Relaxed structures from a DFT study of Mg at the Σ19 (331)[1-10] symmetric tilt grain boundary in fcc Al

They can include metastable forms and reference structures, such as a clean host or a free molecule. Learned potentials proposed many of the starting structures, and made any amorphous part.

A periodic cell (Al149Mg), relaxed in r2SCAN with the first 25 atoms held:
150
Lattice="7.0616 -6.1562 0 7.0616 6.1562 0 0 0 28.4413" pbc="T T T"
Al 2.824 -1.581 0
Al 5.649 -1.581 0
Al 8.474 -1.581 0
Al 11.299 -1.581 0
Al 7.062 4.575 0
Al 1.412 0.631 1.297
Al 4.237 0.631 1.297
Al 7.062 0.631 1.297
Al 9.886 0.631 1.297
Al 12.711 0.631 1.297
Al 4.237 -3.211 1.921
Al 7.062 -3.211 1.921
Al 9.887 -3.211 1.921
Al 5.649 2.945 1.921
Al 8.474 2.945 1.921
Al 4.237 -3.211 26.52
Al 7.062 -3.211 26.52
Al 9.887 -3.211 26.52
Al 5.649 2.945 26.52
Al 8.474 2.945 26.52
Al 1.412 0.631 27.145
Al 4.237 0.631 27.145
Al 7.062 0.631 27.145
Al 9.886 0.631 27.145
Al 12.711 0.631 27.145
Al 2.828 -1.012 2.97
Al 5.652 -1.012 2.97
Al 8.476 -1.012 2.97
Al 11.299 -1.012 2.97
Al 7.064 5.146 2.972
Al 5.656 -4.843 3.923
Al 8.482 -4.842 3.924
Al 4.244 1.314 3.925
Al 7.07 1.314 3.924
Al 9.894 1.314 3.924
Al 4.247 -2.598 4.783
Al 7.071 -2.598 4.782
Al 9.896 -2.598 4.784
Al 5.659 3.558 4.785
Al 8.484 3.558 4.784
Al 2.84 -0.321 5.716
Al 5.664 -0.322 5.716
Al 8.489 -0.322 5.716
Al 11.314 -0.321 5.714
Al 7.077 5.836 5.716
Al 5.669 -4.199 6.653
Al 8.493 -4.199 6.653
Al 4.255 1.959 6.656
Al 7.081 1.958 6.656
Al 9.906 1.959 6.656
Al 4.261 -1.936 7.54
Al 7.085 -1.936 7.54
Al 9.91 -1.934 7.541
Al 5.673 4.222 7.541
Al 8.497 4.222 7.541
Al 7.09 -5.812 8.477
Al 2.851 0.345 8.479
Al 5.676 0.346 8.481
Al 8.502 0.346 8.479
Al 11.328 0.345 8.476
Al 5.682 -3.538 9.403
Al 8.507 -3.538 9.405
Al 4.273 2.62 9.413
Al 7.093 2.62 9.414
Al 9.917 2.621 9.413
Al 4.269 -1.287 10.271
Al 7.097 -1.283 10.267
Al 9.926 -1.286 10.271
Al 5.686 4.867 10.273
Al 8.508 4.866 10.274
Al 7.103 -5.127 11.222
Al 2.87 1.026 11.226
Al 5.692 1.031 11.232
Al 8.51 1.03 11.231
Al 11.336 1.027 11.225
Al 5.667 -2.903 12.21
Al 8.538 -2.902 12.212
Al 4.291 3.236 12.266
Al 7.103 3.227 12.278
Al 9.915 3.235 12.263
Al 1.467 -0.621 12.917
Al 4.283 -0.607 12.92
Al 7.106 -0.62 12.922
Al 9.929 -0.605 12.92
Al 12.743 -0.618 12.916
Mg 7.106 -4.495 14.221
Al 2.918 1.64 14.221
Al 5.706 1.615 14.221
Al 8.511 1.616 14.221
Al 11.295 1.641 14.221
Al 1.468 -0.62 15.525
Al 4.283 -0.607 15.521
Al 7.107 -0.62 15.52
Al 9.93 -0.605 15.522
Al 12.744 -0.618 15.526
Al 5.668 -2.902 16.231
Al 8.539 -2.902 16.229
Al 4.292 3.236 16.175
Al 7.104 3.227 16.164
Al 9.916 3.235 16.178
Al 7.104 -5.127 17.22
Al 2.871 1.027 17.215
Al 5.693 1.032 17.209
Al 8.511 1.03 17.21
Al 11.337 1.027 17.216
Al 4.269 -1.287 18.17
Al 7.098 -1.283 18.174
Al 9.926 -1.286 18.171
Al 5.687 4.867 18.169
Al 8.508 4.866 18.168
Al 5.682 -3.537 19.038
Al 8.508 -3.538 19.037
Al 4.274 2.62 19.029
Al 7.094 2.62 19.028
Al 9.918 2.621 19.028
Al 7.091 -5.812 19.965
Al 2.852 0.345 19.963
Al 5.677 0.346 19.961
Al 8.503 0.346 19.962
Al 11.329 0.345 19.966
Al 4.261 -1.935 20.902
Al 7.086 -1.936 20.902
Al 9.91 -1.934 20.9
Al 5.674 4.222 20.9
Al 8.498 4.222 20.9
Al 5.67 -4.199 21.789
Al 8.493 -4.199 21.788
Al 4.255 1.959 21.785
Al 7.081 1.958 21.786
Al 9.907 1.959 21.786
Al 2.841 -0.321 22.726
Al 5.664 -0.322 22.725
Al 8.489 -0.322 22.726
Al 11.314 -0.32 22.727
Al 7.077 5.836 22.726
Al 4.247 -2.598 23.659
Al 7.071 -2.598 23.659
Al 9.896 -2.598 23.658
Al 5.659 3.558 23.657
Al 8.484 3.558 23.658
Al 5.657 -4.843 24.518
Al 8.482 -4.842 24.518
Al 4.245 1.314 24.517
Al 7.07 1.314 24.518
Al 9.895 1.314 24.517
Al 2.828 -1.012 25.472
Al 5.652 -1.012 25.471
Al 8.476 -1.012 25.471
Al 11.3 -1.012 25.471
Al 7.064 5.146 25.47

A periodic cell (Al149Mg), relaxed in r2SCAN with the first 25 atoms held:
150
Lattice="7.0616 -6.1562 0 7.0616 6.1562 0 0 0 28.4413" pbc="T T T"
Al 2.824 -1.581 0
Al 5.649 -1.581 0
Al 8.474 -1.581 0
Al 11.299 -1.581 0
Al 7.062 4.575 0
Al 1.412 0.631 1.297
Al 4.237 0.631 1.297
Al 7.062 0.631 1.297
Al 9.886 0.631 1.297
Al 12.711 0.631 1.297
Al 4.237 -3.211 1.921
Al 7.062 -3.211 1.921
Al 9.887 -3.211 1.921
Al 5.649 2.945 1.921
Al 8.474 2.945 1.921
Al 4.237 -3.211 26.52
Al 7.062 -3.211 26.52
Al 9.887 -3.211 26.52
Al 5.649 2.945 26.52
Al 8.474 2.945 26.52
Al 1.412 0.631 27.145
Al 4.237 0.631 27.145
Al 7.062 0.631 27.145
Al 9.886 0.631 27.145
Al 12.711 0.631 27.145
Al 2.827 -1.007 2.974
Al 5.653 -1.008 2.974
Al 8.476 -1.009 2.974
Al 11.301 -1.008 2.976
Al 7.064 5.149 2.976
Al 5.659 -4.832 3.928
Al 8.482 -4.832 3.928
Al 4.246 1.324 3.929
Al 7.069 1.323 3.927
Al 9.895 1.322 3.927
Al 4.247 -2.586 4.793
Al 7.074 -2.585 4.792
Al 9.896 -2.586 4.793
Al 5.659 3.571 4.79
Al 8.484 3.57 4.79
Al 2.84 -0.302 5.724
Al 5.666 -0.305 5.722
Al 8.491 -0.306 5.723
Al 11.315 -0.304 5.724
Al 7.079 5.856 5.723
Al 5.668 -4.178 6.664
Al 8.493 -4.175 6.668
Al 4.256 1.98 6.665
Al 7.082 1.979 6.665
Al 9.906 1.978 6.666
Al 4.264 -1.909 7.549
Al 5.672 4.247 7.546
Al 8.499 4.249 7.547
Al 7.087 -1.909 7.552
Al 9.909 -1.909 7.552
Al 7.091 -5.786 8.488
Al 2.855 0.372 8.491
Al 5.678 0.369 8.494
Al 8.502 0.369 8.493
Al 11.327 0.369 8.487
Al 5.69 -3.495 9.423
Al 8.507 -3.501 9.434
Al 4.266 2.657 9.423
Al 7.094 2.66 9.418
Al 9.922 2.66 9.416
Al 1.448 -1.263 10.293
Al 4.275 -1.261 10.291
Al 7.098 -1.254 10.301
Al 9.923 -1.255 10.303
Al 5.685 4.895 10.291
Al 7.098 -5.091 11.235
Al 2.871 1.065 11.237
Al 5.678 1.083 11.22
Al 8.516 1.087 11.223
Al 11.351 1.084 11.22
Al 5.663 -2.893 12.331
Al 4.309 3.267 12.331
Al 7.107 3.265 12.307
Al 9.925 3.266 12.306
Mg 8.517 -2.875 12.483
Al 1.455 -0.567 12.921
Al 4.272 -0.564 12.92
Al 12.765 -0.563 12.92
Al 7.069 -0.48 12.915
Al 9.97 -0.481 12.914
Al 8.522 1.645 14.241
Al 7.066 -4.621 14.298
Al 2.914 1.536 14.296
Al 5.712 1.624 14.258
Al 11.33 1.625 14.258
Al 1.459 -0.655 15.521
Al 4.3 -0.653 15.52
Al 9.925 -0.651 15.502
Al 12.742 -0.655 15.519
Al 7.117 -0.65 15.502
Al 8.517 -2.963 16.133
Al 5.694 -2.948 16.186
Al 4.279 3.206 16.185
Al 7.105 3.211 16.184
Al 9.931 3.212 16.183
Al 7.104 -5.16 17.205
Al 2.869 0.997 17.206
Al 5.697 0.995 17.203
Al 8.516 0.995 17.198
Al 11.335 0.995 17.203
Al 4.276 -1.314 18.163
Al 7.103 -1.32 18.151
Al 9.92 -1.32 18.152
Al 5.685 4.841 18.164
Al 8.51 4.844 18.164
Al 5.684 -3.563 19.022
Al 8.508 -3.562 19.016
Al 4.271 2.593 19.021
Al 7.097 2.593 19.022
Al 9.919 2.593 19.022
Al 7.091 -5.833 19.957
Al 2.855 0.323 19.957
Al 5.68 0.32 19.954
Al 8.504 0.318 19.953
Al 11.326 0.32 19.952
Al 4.263 -1.955 20.894
Al 7.087 -1.955 20.892
Al 9.911 -1.955 20.892
Al 5.673 4.2 20.894
Al 8.499 4.201 20.896
Al 5.668 -4.215 21.781
Al 8.494 -4.214 21.778
Al 4.257 1.941 21.78
Al 7.081 1.94 21.78
Al 9.906 1.94 21.781
Al 2.841 -0.334 22.72
Al 5.666 -0.336 22.719
Al 8.49 -0.336 22.719
Al 11.314 -0.336 22.718
Al 7.077 5.822 22.719
Al 4.246 -2.609 23.655
Al 7.071 -2.608 23.653
Al 9.897 -2.608 23.652
Al 5.659 3.548 23.655
Al 8.484 3.549 23.655
Al 5.657 -4.851 24.513
Al 8.482 -4.85 24.513
Al 4.246 1.305 24.514
Al 7.07 1.305 24.513
Al 9.894 1.304 24.513
Al 2.827 -1.015 25.467
Al 5.652 -1.016 25.468
Al 8.477 -1.016 25.468
Al 11.301 -1.016 25.467
Al 7.064 5.141 25.468

A periodic cell (Al149Mg), relaxed in r2SCAN with the first 25 atoms held:
150
Lattice="7.0616 -6.1562 0 7.0616 6.1562 0 0 0 28.4413" pbc="T T T"
Al 2.824 -1.581 0
Al 5.649 -1.581 0
Al 8.474 -1.581 0
Al 11.299 -1.581 0
Al 7.062 4.575 0
Al 1.412 0.631 1.297
Al 4.237 0.631 1.297
Al 7.062 0.631 1.297
Al 9.886 0.631 1.297
Al 12.711 0.631 1.297
Al 4.237 -3.211 1.921
Al 7.062 -3.211 1.921
Al 9.887 -3.211 1.921
Al 5.649 2.945 1.921
Al 8.474 2.945 1.921
Al 4.237 -3.211 26.52
Al 7.062 -3.211 26.52
Al 9.887 -3.211 26.52
Al 5.649 2.945 26.52
Al 8.474 2.945 26.52
Al 1.412 0.631 27.145
Al 4.237 0.631 27.145
Al 7.062 0.631 27.145
Al 9.886 0.631 27.145
Al 12.711 0.631 27.145
Al 2.825 -1.011 2.973
Al 5.651 -1.012 2.972
Al 8.476 -1.013 2.972
Al 11.301 -1.012 2.972
Al 7.063 5.143 2.971
Al 5.657 -4.842 3.925
Al 8.48 -4.843 3.926
Al 4.242 1.316 3.927
Al 7.067 1.316 3.927
Al 9.892 1.314 3.928
Al 4.245 -2.597 4.786
Al 7.07 -2.597 4.787
Al 9.894 -2.597 4.788
Al 5.658 3.56 4.788
Al 8.482 3.56 4.789
Al 2.836 -0.317 5.72
Al 5.661 -0.317 5.722
Al 8.488 -0.317 5.721
Al 11.313 -0.318 5.719
Al 7.075 5.836 5.714
Al 5.664 -4.195 6.654
Al 8.491 -4.195 6.655
Al 4.253 1.96 6.663
Al 7.077 1.959 6.663
Al 9.903 1.958 6.663
Al 4.255 -1.929 7.547
Al 7.082 -1.926 7.545
Al 9.909 -1.928 7.542
Al 5.669 4.221 7.544
Al 8.496 4.222 7.546
Al 7.086 -5.817 8.465
Al 2.846 0.343 8.492
Al 5.673 0.346 8.49
Al 8.496 0.344 8.49
Al 11.326 0.345 8.489
Al 5.665 -3.516 9.402
Al 8.517 -3.517 9.404
Al 4.27 2.623 9.42
Al 7.09 2.62 9.42
Al 9.914 2.624 9.418
Al 4.268 -1.288 10.29
Al 7.092 -1.297 10.297
Al 9.917 -1.288 10.289
Al 5.674 4.85 10.292
Al 8.514 4.848 10.293
Al 5.686 1.036 11.238
Al 8.509 1.039 11.237
Mg 7.097 -5.11 11.266
Al 2.88 1.037 11.253
Al 11.315 1.035 11.251
Al 5.668 -2.886 12.33
Al 8.529 -2.888 12.331
Al 4.276 3.225 12.308
Al 7.1 3.219 12.297
Al 9.924 3.226 12.305
Al 4.284 -0.599 12.937
Al 7.101 -0.579 12.931
Al 9.915 -0.599 12.937
Al 1.478 -0.648 12.957
Al 12.721 -0.65 12.958
Al 2.871 1.607 14.245
Al 5.696 1.609 14.242
Al 8.518 1.608 14.24
Al 11.342 1.605 14.244
Al 7.106 -4.558 14.254
Al 1.459 -0.605 15.545
Al 4.284 -0.607 15.532
Al 7.108 -0.61 15.528
Al 9.932 -0.607 15.532
Al 12.758 -0.606 15.545
Al 5.692 -2.923 16.16
Al 8.516 -2.922 16.16
Al 4.279 3.236 16.166
Al 7.104 3.234 16.166
Al 9.93 3.235 16.165
Al 7.104 -5.119 17.218
Al 2.869 1.036 17.214
Al 5.693 1.032 17.212
Al 8.514 1.032 17.212
Al 11.339 1.035 17.214
Al 4.273 -1.291 18.164
Al 7.098 -1.293 18.162
Al 9.922 -1.291 18.164
Al 5.687 4.867 18.169
Al 8.509 4.868 18.169
Al 5.683 -3.535 19.027
Al 8.509 -3.535 19.027
Al 4.272 2.621 19.025
Al 7.096 2.621 19.025
Al 9.92 2.621 19.026
Al 7.091 -5.811 19.96
Al 2.854 0.345 19.959
Al 5.679 0.344 19.959
Al 8.503 0.344 19.96
Al 11.328 0.344 19.959
Al 4.261 -1.935 20.899
Al 7.087 -1.935 20.899
Al 9.912 -1.935 20.898
Al 5.675 4.223 20.9
Al 8.499 4.222 20.901
Al 5.669 -4.197 21.784
Al 8.495 -4.198 21.783
Al 4.257 1.959 21.782
Al 7.082 1.959 21.784
Al 9.907 1.959 21.784
Al 2.842 -0.32 22.724
Al 5.666 -0.321 22.724
Al 8.49 -0.321 22.724
Al 11.315 -0.32 22.723
Al 7.078 5.836 22.724
Al 4.248 -2.598 23.656
Al 7.072 -2.598 23.656
Al 9.897 -2.597 23.656
Al 5.66 3.56 23.656
Al 8.484 3.559 23.656
Al 5.658 -4.841 24.516
Al 8.483 -4.842 24.516
Al 4.246 1.315 24.516
Al 7.07 1.314 24.516
Al 9.895 1.314 24.516
Al 2.828 -1.011 25.469
Al 5.652 -1.012 25.47
Al 8.477 -1.013 25.47
Al 11.301 -1.011 25.47
Al 7.064 5.146 25.47

A periodic cell (Al149Mg), relaxed in r2SCAN with the first 25 atoms held:
150
Lattice="7.0616 -6.1562 0 7.0616 6.1562 0 0 0 28.4413" pbc="T T T"
Al 2.824 -1.581 0
Al 5.649 -1.581 0
Al 8.474 -1.581 0
Al 11.299 -1.581 0
Al 7.062 4.575 0
Al 1.412 0.631 1.297
Al 4.237 0.631 1.297
Al 7.062 0.631 1.297
Al 9.886 0.631 1.297
Al 12.711 0.631 1.297
Al 4.237 -3.211 1.921
Al 7.062 -3.211 1.921
Al 9.887 -3.211 1.921
Al 5.649 2.945 1.921
Al 8.474 2.945 1.921
Al 4.237 -3.211 26.52
Al 7.062 -3.211 26.52
Al 9.887 -3.211 26.52
Al 5.649 2.945 26.52
Al 8.474 2.945 26.52
Al 1.412 0.631 27.145
Al 4.237 0.631 27.145
Al 7.062 0.631 27.145
Al 9.886 0.631 27.145
Al 12.711 0.631 27.145
Al 2.829 -1.012 2.974
Al 5.654 -1.012 2.973
Al 8.476 -1.012 2.974
Al 11.3 -1.011 2.973
Al 7.064 5.145 2.974
Al 5.659 -4.841 3.927
Al 8.483 -4.841 3.928
Al 4.248 1.315 3.928
Al 7.072 1.314 3.926
Al 9.894 1.313 3.929
Al 4.248 -2.596 4.786
Al 7.073 -2.595 4.784
Al 9.897 -2.595 4.786
Al 5.66 3.56 4.789
Al 8.486 3.56 4.789
Al 2.842 -0.319 5.722
Al 5.666 -0.317 5.718
Al 8.491 -0.317 5.719
Al 11.316 -0.319 5.722
Al 7.079 5.838 5.723
Al 5.669 -4.198 6.658
Al 8.498 -4.197 6.658
Al 4.257 1.961 6.665
Al 7.083 1.965 6.66
Al 9.908 1.963 6.66
Al 4.263 -1.93 7.548
Al 7.088 -1.936 7.534
Al 9.912 -1.933 7.549
Al 8.498 4.226 7.55
Al 5.676 4.227 7.55
Al 7.092 -5.811 8.492
Al 2.852 0.349 8.487
Al 11.335 0.349 8.487
Al 5.668 0.362 8.483
Al 8.516 0.361 8.483
Al 5.669 -3.552 9.417
Al 8.529 -3.554 9.415
Al 4.279 2.627 9.426
Al 7.098 2.629 9.429
Al 9.915 2.627 9.427
Al 4.24 -1.288 10.293
Mg 7.101 -1.294 10.341
Al 9.962 -1.286 10.294
Al 5.695 4.872 10.298
Al 8.504 4.875 10.296
Al 7.105 -5.099 11.247
Al 11.344 1.05 11.254
Al 2.87 1.05 11.253
Al 5.687 1.073 11.266
Al 8.522 1.071 11.266
Al 4.282 3.247 12.319
Al 9.929 3.247 12.322
Al 7.107 3.256 12.315
Al 5.682 -2.929 12.359
Al 8.531 -2.929 12.357
Al 1.459 -0.588 12.931
Al 4.288 -0.587 12.929
Al 9.931 -0.587 12.93
Al 12.762 -0.589 12.933
Al 7.109 -0.563 12.995
Al 2.876 1.605 14.247
Al 5.694 1.621 14.249
Al 8.524 1.623 14.249
Al 7.11 -4.559 14.252
Al 11.344 1.604 14.25
Al 1.46 -0.609 15.526
Al 4.287 -0.606 15.526
Al 9.925 -0.606 15.527
Al 12.753 -0.61 15.527
Al 7.106 -0.604 15.561
Al 5.693 -2.92 16.164
Al 8.515 -2.921 16.163
Al 4.274 3.239 16.168
Al 7.103 3.237 16.165
Al 9.932 3.239 16.17
Al 7.103 -5.123 17.208
Al 2.866 1.032 17.21
Al 5.688 1.035 17.216
Al 8.518 1.036 17.215
Al 11.34 1.032 17.209
Al 4.273 -1.289 18.164
Al 7.097 -1.291 18.176
Al 9.92 -1.289 18.163
Al 5.684 4.866 18.162
Al 8.509 4.867 18.163
Al 5.682 -3.536 19.024
Al 8.507 -3.536 19.024
Al 4.267 2.622 19.027
Al 7.094 2.62 19.027
Al 9.921 2.622 19.027
Al 7.089 -5.812 19.957
Al 2.852 0.344 19.957
Al 5.676 0.344 19.961
Al 8.502 0.344 19.961
Al 11.325 0.344 19.957
Al 4.261 -1.935 20.898
Al 7.085 -1.936 20.901
Al 9.909 -1.935 20.898
Al 5.672 4.222 20.898
Al 8.497 4.222 20.898
Al 5.668 -4.198 21.782
Al 8.492 -4.198 21.783
Al 4.254 1.958 21.783
Al 7.08 1.958 21.784
Al 9.905 1.958 21.783
Al 2.839 -0.321 22.723
Al 5.663 -0.321 22.724
Al 8.489 -0.321 22.724
Al 11.313 -0.321 22.723
Al 7.076 5.836 22.722
Al 4.247 -2.597 23.656
Al 7.071 -2.598 23.657
Al 9.896 -2.598 23.656
Al 5.658 3.559 23.656
Al 8.483 3.558 23.657
Al 5.657 -4.842 24.515
Al 8.481 -4.842 24.516
Al 4.244 1.314 24.516
Al 7.069 1.313 24.516
Al 9.894 1.313 24.516
Al 2.827 -1.011 25.469
Al 5.652 -1.011 25.47
Al 8.476 -1.012 25.47
Al 11.3 -1.011 25.469
Al 7.063 5.145 25.468

A periodic cell (Al149Mg), relaxed in r2SCAN with the first 25 atoms held:
150
Lattice="7.0616 -6.1562 0 7.0616 6.1562 0 0 0 28.4413" pbc="T T T"
Al 2.824 -1.581 0
Al 5.649 -1.581 0
Al 8.474 -1.581 0
Al 11.299 -1.581 0
Al 7.062 4.575 0
Al 1.412 0.631 1.297
Al 4.237 0.631 1.297
Al 7.062 0.631 1.297
Al 9.886 0.631 1.297
Al 12.711 0.631 1.297
Al 4.237 -3.211 1.921
Al 7.062 -3.211 1.921
Al 9.887 -3.211 1.921
Al 5.649 2.945 1.921
Al 8.474 2.945 1.921
Al 4.237 -3.211 26.52
Al 7.062 -3.211 26.52
Al 9.887 -3.211 26.52
Al 5.649 2.945 26.52
Al 8.474 2.945 26.52
Al 1.412 0.631 27.145
Al 4.237 0.631 27.145
Al 7.062 0.631 27.145
Al 9.886 0.631 27.145
Al 12.711 0.631 27.145
Al 2.828 -1.018 2.971
Al 5.651 -1.017 2.972
Al 8.476 -1.017 2.971
Al 11.3 -1.017 2.97
Al 7.064 5.139 2.971
Al 5.658 -4.855 3.925
Al 8.482 -4.855 3.924
Al 4.245 1.3 3.925
Al 7.069 1.298 3.925
Al 9.894 1.299 3.926
Al 4.247 -2.614 4.779
Al 7.071 -2.612 4.781
Al 9.896 -2.614 4.782
Al 5.657 3.541 4.781
Al 8.484 3.54 4.782
Al 2.84 -0.343 5.716
Al 5.665 -0.343 5.718
Al 8.488 -0.343 5.718
Al 11.312 -0.341 5.714
Al 7.076 5.812 5.715
Al 5.668 -4.223 6.652
Al 8.493 -4.223 6.652
Al 4.257 1.93 6.655
Al 7.081 1.93 6.653
Al 9.903 1.931 6.657
Al 4.259 -1.966 7.536
Al 7.084 -1.963 7.541
Al 9.909 -1.964 7.539
Al 5.672 4.19 7.54
Al 8.498 4.19 7.539
Al 7.088 -5.849 8.473
Al 2.851 0.309 8.477
Al 5.677 0.309 8.479
Al 8.499 0.309 8.479
Al 11.326 0.309 8.476
Al 5.681 -3.575 9.398
Al 8.507 -3.574 9.399
Al 4.272 2.579 9.412
Al 7.093 2.583 9.408
Al 9.913 2.579 9.409
Al 4.274 -1.336 10.272
Al 7.095 -1.331 10.284
Al 9.918 -1.335 10.271
Al 5.684 4.825 10.274
Al 8.506 4.824 10.274
Al 7.101 -5.181 11.214
Al 2.864 0.984 11.212
Al 5.687 0.983 11.231
Al 8.514 0.982 11.231
Al 11.339 0.985 11.212
Al 5.661 -2.999 12.224
Al 8.544 -3 12.225
Al 4.293 3.19 12.26
Al 7.101 3.191 12.271
Al 9.911 3.19 12.263
Al 1.446 -0.642 12.922
Al 4.225 -0.65 12.916
Al 9.984 -0.65 12.914
Al 12.764 -0.646 12.922
Mg 7.105 -0.711 13.053
Al 7.107 -4.528 14.201
Al 2.872 1.619 14.223
Al 5.692 1.645 14.247
Al 8.518 1.644 14.247
Al 11.341 1.618 14.224
Al 1.456 -0.566 15.519
Al 9.898 -0.552 15.512
Al 12.749 -0.565 15.518
Al 4.309 -0.55 15.514
Al 7.104 -0.499 15.685
Al 5.698 -2.87 16.134
Al 8.503 -2.871 16.134
Al 4.263 3.284 16.152
Al 7.1 3.278 16.167
Al 9.938 3.286 16.152
Al 7.1 -5.077 17.199
Al 2.858 1.079 17.202
Al 11.342 1.079 17.202
Al 5.665 1.106 17.257
Al 8.536 1.106 17.258
Al 1.449 -1.252 18.154
Al 7.094 -1.26 18.217
Al 4.276 -1.249 18.154
Al 9.913 -1.25 18.153
Al 5.678 4.904 18.154
Al 5.68 -3.502 19.023
Al 8.505 -3.502 19.023
Al 4.255 2.668 19.037
Al 7.092 2.667 19.043
Al 9.929 2.67 19.038
Al 7.088 -5.781 19.952
Al 2.851 0.375 19.956
Al 5.673 0.379 19.973
Al 8.503 0.379 19.973
Al 11.323 0.375 19.955
Al 4.264 -1.903 20.901
Al 7.084 -1.91 20.917
Al 9.905 -1.904 20.9
Al 5.67 4.254 20.9
Al 8.498 4.254 20.9
Al 5.667 -4.176 21.782
Al 8.491 -4.175 21.782
Al 4.252 1.985 21.788
Al 7.079 1.984 21.788
Al 9.906 1.985 21.788
Al 2.84 -0.3 22.724
Al 5.664 -0.299 22.731
Al 8.49 -0.299 22.732
Al 11.312 -0.299 22.724
Al 7.076 5.858 22.723
Al 4.248 -2.582 23.657
Al 7.071 -2.584 23.66
Al 9.894 -2.583 23.657
Al 5.659 3.575 23.656
Al 8.482 3.574 23.657
Al 5.657 -4.829 24.517
Al 8.481 -4.83 24.517
Al 4.244 1.328 24.52
Al 7.069 1.328 24.521
Al 9.894 1.327 24.519
Al 2.828 -1.006 25.469
Al 5.651 -1.006 25.471
Al 8.477 -1.006 25.471
Al 11.3 -1.005 25.469
Al 7.064 5.151 25.47

A periodic cell (Al150Mg), relaxed in r2SCAN with the first 25 atoms held:
151
Lattice="7.0616 -6.1562 0 7.0616 6.1562 0 0 0 28.4413" pbc="T T T"
Al 2.824 -1.581 0
Al 5.649 -1.581 0
Al 8.474 -1.581 0
Al 11.299 -1.581 0
Al 7.062 4.575 0
Al 1.412 0.631 1.297
Al 4.237 0.631 1.297
Al 7.062 0.631 1.297
Al 9.886 0.631 1.297
Al 12.711 0.631 1.297
Al 4.237 -3.211 1.921
Al 7.062 -3.211 1.921
Al 9.887 -3.211 1.921
Al 5.649 2.945 1.921
Al 8.474 2.945 1.921
Al 4.237 -3.211 26.52
Al 7.062 -3.211 26.52
Al 9.887 -3.211 26.52
Al 5.649 2.945 26.52
Al 8.474 2.945 26.52
Al 1.412 0.631 27.145
Al 4.237 0.631 27.145
Al 7.062 0.631 27.145
Al 9.886 0.631 27.145
Al 12.711 0.631 27.145
Al 2.824 -1.008 2.958
Al 5.651 -1.009 2.96
Al 8.476 -1.01 2.958
Al 11.299 -1.013 2.96
Al 7.063 5.145 2.959
Al 5.655 -4.838 3.901
Al 8.48 -4.835 3.911
Al 4.244 1.323 3.914
Al 7.068 1.321 3.91
Al 9.891 1.317 3.908
Al 4.243 -2.588 4.76
Al 7.072 -2.588 4.763
Al 9.893 -2.591 4.771
Al 5.656 3.566 4.768
Al 8.482 3.566 4.765
Al 2.832 -0.303 5.694
Al 5.662 -0.308 5.691
Al 8.49 -0.31 5.691
Al 11.308 -0.318 5.69
Al 7.076 5.844 5.69
Al 5.663 -4.197 6.589
Al 8.487 -4.181 6.634
Al 4.253 1.975 6.633
Al 7.077 1.974 6.631
Al 9.903 1.969 6.623
Al 4.255 -1.908 7.489
Al 7.09 -1.91 7.505
Al 9.902 -1.927 7.522
Al 5.666 4.234 7.517
Al 8.496 4.236 7.511
Al 7.087 -5.815 8.439
Al 11.318 0.338 8.428
Al 2.836 0.38 8.448
Al 8.506 0.364 8.441
Al 5.674 0.37 8.453
Al 5.684 -3.543 9.238
Al 8.495 -3.514 9.404
Al 4.255 2.642 9.389
Al 7.09 2.65 9.371
Al 9.932 2.654 9.353
Al 4.241 -1.226 10.205
Al 7.104 -1.231 10.244
Al 9.909 -1.287 10.275
Al 5.681 4.868 10.266
Al 8.506 4.869 10.26
Al 11.335 1.005 11.135
Al 8.547 1.097 11.137
Al 7.109 -5.154 11.171
Al 2.868 1.061 11.221
Al 5.673 1.078 11.18
Al 5.59 -2.94 11.815
Al 9.93 3.236 12.242
Al 7.108 3.241 12.266
Al 4.289 3.259 12.304
Mg 8.449 -2.894 12.476
Al 1.491 -0.61 12.908
Al 4.309 -0.594 12.895
Al 12.774 -0.577 12.914
Al 9.972 -0.486 12.907
Al 7.169 -0.332 12.895
Al 6.045 -2.335 14.192
Al 2.959 1.528 14.294
Al 11.373 1.596 14.273
Al 5.734 1.686 14.267
Al 8.57 1.716 14.251
Al 7.173 -4.777 14.364
Al 1.526 -0.707 15.544
Al 12.772 -0.683 15.542
Al 9.965 -0.635 15.526
Al 4.338 -0.644 15.556
Al 7.218 -0.464 15.573
Al 8.485 -2.935 16.135
Al 4.278 3.202 16.221
Al 7.13 3.193 16.236
Al 9.97 3.193 16.249
Al 5.67 -2.988 16.587
Al 2.879 1.011 17.23
Al 7.144 -5.202 17.253
Al 11.36 0.948 17.279
Al 5.705 1.009 17.262
Al 8.577 1.024 17.299
Al 4.279 -1.284 18.232
Al 7.134 -1.296 18.212
Al 9.933 -1.334 18.186
Al 5.705 4.83 18.197
Al 8.532 4.831 18.203
Al 8.522 -3.565 19.05
Al 4.282 2.593 19.063
Al 7.114 2.597 19.075
Al 9.954 2.599 19.088
Al 5.706 -3.593 19.181
Al 7.11 -5.849 20.005
Al 2.862 0.335 19.998
Al 5.697 0.327 19.998
Al 8.527 0.323 20.009
Al 11.341 0.303 20.008
Al 9.922 -1.963 20.923
Al 4.276 -1.947 20.949
Al 7.107 -1.949 20.939
Al 5.686 4.197 20.929
Al 8.516 4.198 20.935
Al 5.68 -4.224 21.848
Al 8.504 -4.214 21.811
Al 4.27 1.943 21.813
Al 7.093 1.943 21.816
Al 9.92 1.939 21.823
Al 2.846 -0.329 22.75
Al 5.675 -0.333 22.752
Al 8.502 -0.334 22.754
Al 11.322 -0.343 22.752
Al 7.088 5.819 22.751
Al 4.254 -2.606 23.685
Al 7.08 -2.607 23.68
Al 9.904 -2.609 23.674
Al 5.667 3.55 23.677
Al 8.492 3.551 23.679
Al 5.662 -4.853 24.538
Al 8.49 -4.85 24.53
Al 4.253 1.309 24.53
Al 7.077 1.308 24.532
Al 9.899 1.305 24.532
Al 2.829 -1.014 25.483
Al 5.654 -1.016 25.482
Al 8.48 -1.017 25.483
Al 11.303 -1.018 25.481
Al 7.067 5.139 25.485
